Simulation summary

the gas-phase dissociation SeCl(OEt)⁺ → Se(OEt)⁺ + Cl was studied in ωB97M-V//ωB97X-D3(BJ) (remark: not checked against measurements), where its dissociation energy D_0 equals 2.64 eV.

Within ωB97M-V//ωB97X-D3(BJ), the gas-phase dissociation HfCpMe3⁺ → HfCpMe2 + CH3⁺ (remark: not checked against measurements) is found to have a dissociation energy D_0 of 4.76 eV.

Within ωB97M-V//ωB97X-D3(BJ), the gas-phase dissociation n-Si4H10⁻ → SiH3SiH2SiH2⁻ + SiH3 (parent molecule: tetrasilane) (remark: not checked against measurements) is found to have a dissociation energy D_0 of 1.26 eV.

the gas-phase dissociation RhCp(NCMe)⁺ → RhCp + MeCN⁺ (NCMe: acetonitrile) was studied in ωB97M-V//ωB97X-D3(BJ) (remark: not checked against measurements), where its dissociation energy D_0 equals 7.29 eV.